DFT results

According to PBEsol, orthorhombic TaNb3As2P2 [Pmm2] (-3.6% equibiaxial strain in (001)) has a total energy per atom referenced to zero strain of 50.34 meV/atom and a direction-averaged in-plane stress σip (positive for tension) of -13.65 GPa.
According to vdW-DF-C09, orthorhombic BaSrZrTiO6 [Pmm2] (-0.75% axial strain in the [001] direction) has an electron effective mass m* of 0.58 m_0.